formula & symmetry & case & method & remark & ρ$_0$↑ (↑ = spin parallel to the starting moments) [μΩ-cm] & ρ$_0$↓ (↓ = spin antiparallel to the starting moments) [μΩ-cm] \\
\hline
hexagonal cobalt metal (Co) & P6$_3$/mmc & randomly placed P atoms on Co sites, 3.1 per 100 host sites, ferromagnetic initial configuration, static lattice, directionally averaged & LDA + Kubo-Greenwood on PBEsol geometries & not checked against measurements & 39 & 69 \\